otherwise Cl-covered Ge(001)-2×1, reaction Si3H8(g) → Si2H5* + SiH3* (dissociative adsorption) at the two atoms of one dimer (bare Ge and bare Ge), 2.56 nm² cell; transition-state theory on RPBE//r2SCAN+rVV10 (remark: r2SCAN+rVV10 missed its lab check on barriers; one fragment hasn't reached its own site); lg(r/s⁻¹) per free surface site, gas → TS, 1 Torr, 300 °C: -9.5
(101)-oriented alpha-cristobalite SiO2 with a silanol number of 4.9 OH/nm2 (all single silanols), reaction O-H* + BH3 → O-BH2* + H2 (first ligand exchange), simulation cell of area 1.63 nm²; transition-state theory on HSE06-D3(BJ)//r2SCAN+rVV10 with a CCSD(T) cluster correction (remark: r2SCAN+rVV10 missed its lab check on barriers); log_10 r for barrier crossing from the gas phase (r in s⁻¹ per unoccupied site, p = 1 Torr, T = 100 °C): -2.7; log_10 r for barrier crossing from the gas phase (r in s⁻¹ per unoccupied site, p = 1 Torr, T = 200 °C): -2.0; log_10 r for barrier crossing from the gas phase (r in s⁻¹ per unoccupied site, p = 1 Torr, T = 300 °C): -1.5; log_10 r for barrier crossing from the gas phase (r in s⁻¹ per unoccupied site, p = 1 Torr, T = 400 °C): -1.1; log_10 k(100 °C) for barrier crossing by the adsorbed reactant (k in s⁻¹): -1.4; log_10 k(200 °C) for barrier crossing by the adsorbed reactant (k in s⁻¹): 1.4